Calculated properties

Al2GeI2Pb (space group P3m1, #156), two-dimensional crystal, 2 layers thick
functional: PBE+D3
remark: doubtful
cleavage energy: 0.34 J/m2

AlO3Sc (space group P3m1, #156), two-dimensional crystal, 3 layers thick
functional: PBE+D3(BJ)
cleavage energy: 1.68 J/m2

GaInSe2 (space group P63mc, #186), two-dimensional crystal, 2 layers thick
functional: PBE+D3(BJ)
cleavage energy: 0.31 J/m2

PtSSe (space group P21/m, #11), two-dimensional crystal, 2 layers thick
functional: r2SCAN+D3(BJ)
cleavage energy: 0.44 J/m2

NbMoReS6 (space group Cm), sheet, 2 layers
functional: PBE+D3(BJ)
cleavage energy: 0.55 J/m2

Bi4GeSnTe8 (space group C2/m, #12), two-dimensional crystal, 1L
functional: rVV10
cleavage energy: 0.42 J/m2

CdClHgP (space group R3m, #160), two-dimensional crystal, 3 layers thick
functional: PBE+D3(BJ)
cleavage energy: 0.26 J/m2

GeO4Sn2Zn (space group Pm, #6), two-dimensional crystal, 2 layers thick
functional: rVV10
cleavage energy: 0.43 J/m2